DFT results

Br–H bond scission of HBr* to Br* + H* over the Si termination of Mo₃Si(110) / rev-vdW-DF2 / length of the breaking Br-H bond in the transition state 1.58 Å / transition-state imaginary-mode wavenumber with immobile slab atoms, sign dropped 63 1/cm / q_ads(TS), net Bader charge -0.15 e / ZPE difference between transition state and initial state -0.07 eV